| compound | symmetry | system | theory | remark | result |
|---|---|---|---|---|---|
| AlNb3 | Pm-3n | added Nb atom, kick-out configuration on an Al site | r²SCAN + defect scattering theory | not checked against measurements; the lattice has imaginary phonons in one or more functionals; may not be converged with the cell's size; less reliable, as a host atom has left its site; may depend on the cell's size | specific residual resistivity (dilute limit) 72.3 μΩ cm per at.% |
| PtSi | Pnma | off-center Cl on Pt's site | r²SCAN + defect scattering theory | not checked against measurements; the crystal distorts easily, so it may depend on the cell; another form may be the real one | Δρ_0,avg/c in the dilute limit 62.2 μΩ cm per at.% |
| TiSi2 | Fddd | P on Si's site near Si on Ti's site, cell axes in order of increasing length a, b, c | LAK + defect scattering theory | not checked against measurements; another form has nearly the same energy | Δρ_0,avg/c in the dilute limit 25.0 μΩ cm per at.% |
| Al2Ti | Cmmm | interstitial O next to a vacancy of Al, vacancy on the 2b Al site, with the a axis shorter than b | LAK + defect scattering theory | not checked against measurements | Δρ_0,avg/c in the dilute limit 32.4 μΩ cm per at.% |
| AlSc | Pm-3m | added Sc atom, kick-out configuration on an Al site | r²SCAN + defect scattering theory | not checked against measurements; may not be converged with the cell's size; less reliable, as a host atom has left its site; may depend on the cell's size; it's magnetic in only some functionals | specific residual resistivity (dilute limit) 35.6 μΩ cm per at.% |
| AlPd | P2_13 | Al monovacancy complexed with a N interstitial (V_Al–N_i) | LAK + defect scattering theory | not checked against measurements; another form may be the real one | specific residual resistivity (dilute limit) 51.5 μΩ cm per at.% |